Compound, Symmetry, Method, Result
VCr₂Ni₉, No. 123, r2SCAN with spin–orbit coupling, MCA constant -0.091 MJ/m³; MCA energy -0.037 meV per magnetic atom; μ₀M_spin 0.48 T
LiLaCe₂N₄, No. 63, r2SCAN, ΔEf -1.46 eV per atom
TlUSeS₂, No. 59, HSE06, calculated energy band gap 0.53 eV
YSc₃C₂Te₂, No. 156, r2SCAN, density of states at the Fermi level with spin-orbit coupling 0.19 per eV per atom